SiO2 layer on Si0.75Ge0.25(110) strained to match silicon in-plane, Si dangling bond (backed by three Si, a centre of the Pb family) near the interface, 0.9 Å into the Si0.75Ge0.25 from interface 1, total charge 0, reaction: Si-H + H2O → Si-OH + H2; r²SCAN (remark: one path at one site in one model; not checked against measurements); initial-state energy relative to the isolated neutral passivated site and gas-phase H2O: -0.21 eV; saddle-point energy measured from the neutral passivated site and a gas-phase H2O molecule at infinite separation: 1.30 eV; final-state energy relative to the isolated neutral passivated site and gas-phase H2O: -0.59 eV
Si dangling bond back-bonded to three Si atoms near the SiO2/Si(001) interface, 0.7 Å into the Si from interface 2, total charge 0, reaction: Si-H + H2O → Si-OH + H2; RPBE (remark: one path at one site in one model; not checked against measurements); initial-state energy relative to the isolated neutral passivated site and gas-phase H2O: 0.31 eV; saddle-point energy measured from the neutral passivated site and a gas-phase H2O molecule at infinite separation: 1.93 eV; final-state energy relative to the isolated neutral passivated site and gas-phase H2O: 0.16 eV